{"formula": "amorphous SiO2 with an amorphous ZrO2 overlayer", "case": "model's 16 Zr atoms bonded to seven O in the amorphous ZrO2 in a stack", "xc": "PBEsol on HSE06 geometries", "remark": "atoms' shifts narrowly missed their lab check; one small model of the interface", "mean initial-state Zr 3d binding-energy shift (relative to the mean line inside the amorphous ZrO2) [eV]": 0.03, "lowest initial-state Zr 3d binding-energy shift (relative to the mean line inside the amorphous ZrO2) [eV]": -0.41, "highest initial-state Zr 3d binding-energy shift (relative to the mean line inside the amorphous ZrO2) [eV]": 0.58}